Computed values

CaFe2O4-type SrY2O4 by DFT-r2SCAN → electronic permittivity 3.86, lowest optical vibration at Γ 71 cm⁻¹, highest vibration at Γ, with the longitudinal shift 628 cm⁻¹, mean frequency of the polar vibrations 157 cm⁻¹
Er2AlSi2 (erbium aluminum silicide) (Immm) by PBEsol, quasi-harmonic to first order → mean linear thermal expansion from 300 to 1000 K by PBEsol 11.2 10⁻⁶/K, mean linear thermal expansion at 300 K by PBEsol 10.4 10⁻⁶/K, mean Grüneisen parameter at 300 K by PBEsol 1.52